Simulation summary

* molybdenum oxide Mo2O3 in R-3c, uniaxial strain ∥ [11-20]: +2%: hybrid DFT (HSE06) theoretical Eg 0.00 eV
* CaTl2Bi2 intermetallic in P63/mmc: DFT (LDA) theoretical Eg 0.00 eV